First-principles data

Formula	Symmetry	Method	Result
Ag1 Mg5 S6	C2/m, no. 12	r²SCAN	ε″ (interband, 0.5 eV) 14; ε″ (interband, 0.75 eV) 3.4; ε″ (interband, 1 eV) 2.9; ε″ (interband, 1.25 eV) 5.6; ε″ (interband, 1.5 eV) 4.0; ε″ (interband, 2 eV) 1.6
La2 Pd1 Pt1	R-3m, no. 166	r²SCAN	abs. cross section per particle volume (small sphere in water, 400–700 nm) 21 μm²/μm³; abs. cross section per particle volume (small sphere in water, 700–1350 nm) 3.8 μm²/μm³
Ta3SCl7	Cm	r2SCAN+rVV10	computed minimum direct band gap with spin-orbit coupling 1.11 eV
In1 La1 Y2	Imm2, no. 44	r²SCAN	orbital-resolved DOS at EF for La 5d (eV⁻¹ per La atom) 0.82; orbital-resolved DOS at EF for La 4f (eV⁻¹ per La atom) 0.11; orbital-resolved DOS at EF for Y 4d (eV⁻¹ per Y atom) 0.88; orbital-resolved DOS at EF for In 5s (eV⁻¹ per In atom) 0.012; orbital-resolved DOS at EF for In 5p (eV⁻¹ per In atom) 0.38